First-principles data

[PET-OMat-S (machine-learned potential)] Lu2TeS (space group R-3m): lowest zone-center optical phonon frequency (negative if imaginary) = 99.41 1/cm
[PET-OMat-S (machine-learned potential)] Nb2TaW6 (space group C2/m): lowest zone-center optical phonon frequency (negative if imaginary) = 129.7 1/cm